{"compound": "Sr2GaSnP", "space_group": "P21/m", "method": "r2SCAN+rVV10", "small-sphere absorption in water over the 400–700 nm range [μm²/μm³]": 14, "small-sphere absorption in water over the 700–1350 nm range [μm²/μm³]": 3.8}
{"compound": "LiAc4AgO8", "space_group": "Cmmm", "method": "r2SCAN shifted to the HSE06 gap", "refractive index na at 589 nm": 2.38, "index of refraction for b-polarized light (589 nm)": 2.10, "nc(589 nm)": 2.38}
{"compound": "YSmGeBr2", "space_group": "P3m1, trigonal", "method": "HSE06", "remark": "4f levels left out", "computed E_gap [eV]": 0.45}
{"compound": "Mo8WTa3", "space_group": "P1, triclinic", "method": "r2SCAN", "enthalpy of formation [eV atom⁻¹]": -0.11}